First-principles data

Si(111), Cl-capped at every top Si atom, with F in place of 2.6 Cl per nm², reaction Cl(surface) + HF(g) → F(surface) + HCl(g), 1.15 nm² surface cell | r²SCAN+rVV10 (remark: this method missed its lab check on metals) | integral reaction energy at this coverage, averaged from zero coverage -0.18 eV | ΔEr averaged over the coverage interval starting at 0.9 nm⁻² and ending at this coverage -0.18 eV
initially clean m-HfO₂(1̄11) after O → 2 Br exchange at 6.9 O sites per nm², reaction O(surface) + Br2(g) → 2 Br(surface) + 1/2 O2(g), 1.31 nm² surface cell | RPBE//r²SCAN+rVV10 (remark: not checked against measurements; a rebuilt layer, which a real surface needn't reach) | integral reaction energy at this coverage, averaged from zero coverage 1.40 eV
Al(110) slab, initially bare, with O surface coverage of 1.1 atoms per square nanometre, reaction H2O(g) → O(surface) + H2(g), 0.90 nm² surface cell | rev-vdW-DF2//r²SCAN+rVV10 (remark: r2SCAN+rVV10 missed its lab check) | integral reaction energy at this coverage, averaged from zero coverage -1.67 eV
rearranged NH₂- and NH-terminated amorphous Si₃N₄ surface in which 2.6 NH₂ groups per nm² have been replaced by bromine, reaction NH2(surface) + HBr(g) → Br(surface) + NH3(g), 1.16 nm² surface cell | HSE06//r²SCAN+rVV10 (remark: not checked against measurements; its edge-sharing tetrahedra may be unusually reactive; one patch of a glass that a learned potential made) | integral reaction energy at this coverage, averaged from zero coverage -0.32 eV | ΔEr averaged over the coverage interval starting at 1.7 nm⁻² and ending at this coverage -0.16 eV
rearranged F-containing amorphous SiO₂ after replacement of 4.1 O/nm² with 2 F each, reaction O(surface) + 2 HF(g) → 2 F(surface) + H2O(g), 1.45 nm² surface cell | rev-vdW-DF2//r²SCAN+rVV10 (remark: not checked against measurements; a rebuilt layer, which a real surface needn't reach; one patch of a glass that a learned potential made) | integral reaction energy at this coverage, averaged from zero coverage -0.90 eV | ΔEr averaged over the coverage interval starting at 2.8 nm⁻² and ending at this coverage -0.73 eV
initially clean AlN(101̄0) with 6.5 adsorbed HCl molecules per nm², reaction HCl(g) → HCl(surface, split or whole), 0.93 nm² surface cell | HSE06//r²SCAN+rVV10 (remark: not checked against measurements) | integral reaction energy at this coverage, averaged from zero coverage -2.98 eV | ΔEr averaged over the coverage interval starting at 4.3 nm⁻² and ending at this coverage -2.31 eV
Cu(111) slab, initially bare, with Br surface coverage of 13.7 atoms per square nanometre, reaction Br(g) → Br(surface), 0.66 nm² surface cell | RPBE//r²SCAN+rVV10 (remark: r2SCAN+rVV10 missed its lab check; a rebuilt layer, which a real surface needn't reach) | integral reaction energy at this coverage, averaged from zero coverage -1.92 eV
Mo(110) slab, initially bare, with Cl surface coverage of 1.2 atoms per square nanometre, reaction 1/2 Cl2(g) → Cl(surface), 0.84 nm² surface cell | RPBE//r²SCAN+rVV10 (remark: r2SCAN+rVV10 missed its lab check) | integral reaction energy at this coverage, averaged from zero coverage -2.54 eV
hydroxylated α-Al2O3(0001), with 15.3 bridging OH per nm², after replacing 10.2 OH per nm² by F, reaction OH(surface) + HF(g) → F(surface) + H2O(g), 1.37 nm² cell | RPBE//r²SCAN+rVV10 (remark: not checked against measurements) | integral reaction energy at this coverage, averaged from zero coverage -0.65 eV | ΔEr averaged over the coverage interval starting at 5.1 nm⁻² and ending at this coverage -0.50 eV
initially bare Pt(110), after adsorbing 9.2 Cl per nm², reaction HCl(g) → Cl(surface) + 1/2 H2(g), 0.87 nm² cell | rev-vdW-DF2//r²SCAN+rVV10 (remark: r2SCAN+rVV10 missed its lab check; its electronic state is in doubt; r2SCAN+rVV10's magnetism here may be an artefact) | integral reaction energy at this coverage, averaged from zero coverage -0.71 eV
Si₀.₅Ge₀.₅(100)-(2×1) with one Cl on each dimer atom, after exchanging 0.8 Cl per nm² for F, reaction Cl(surface) + HF(g) → F(surface) + HCl(g), 1.23 nm² surface cell | RPA@PBEsol//r²SCAN+rVV10 (remark: r2SCAN+rVV10 missed its lab check on metals; one random arrangement of the alloy) | integral reaction energy at this coverage, averaged from zero coverage -0.14 eV
I-covered NiAl(110) at a coverage of 1.1 I atoms/nm², starting from the clean surface, reaction I(g) → I(surface), 0.92 nm² surface cell | rev-vdW-DF2//r²SCAN+rVV10 (remark: r2SCAN+rVV10 missed its lab check) | integral reaction energy at this coverage, averaged from zero coverage -2.69 eV
rearranged clean β-Ga₂O₃(010) + 7.3 adsorbed HCl per nm², reaction HCl(g) → HCl(surface, split or whole), 1.37 nm² surface cell | r²SCAN+rVV10 (remark: not checked against measurements; a rebuilt layer, which a real surface needn't reach) | integral reaction energy at this coverage, averaged from zero coverage -1.96 eV | ΔEr averaged over the coverage interval starting at 5.1 nm⁻² and ending at this coverage -1.30 eV